Calculated properties

Tl2LiAgBr2Cl2 (Pmm2, no. 25) by HSE06+BSE => median energy of the optical transitions 5.894 eV
4H-SnS2 (P63mc) by DFT (LDA) => median energy of the optical transitions 5.083 eV
AgAlS2 (Amm2, no. 38), on the lattice of AgAlSe2 by DFT (PBEsol) (remark: doubtful: a control may not isolate what it is meant to, or may not be quite as described) => median energy of the optical transitions 4.915 eV
MgB2GeO6 (R-3, no. 148), at 8 GPa by DFT (r2SCAN) => median energy of the optical transitions 13.27 eV
Mg2Ga2O5 (P63/mmc, no. 194), on the lattice of Mg2In2O5 by DFT (r2SCAN) => median energy of the optical transitions 7.628 eV
In2Al5P6As (R3m) by DFT (r2SCAN) => median energy of the optical transitions 4.970 eV
BeMg2SeTe2 (Imm2, no. 44) by DFT (r2SCAN) => median energy of the optical transitions 5.807 eV
wadsleyite (Mg2SiO4) (Imma) by DFT (PBEsol) => median energy of the optical transitions 12.05 eV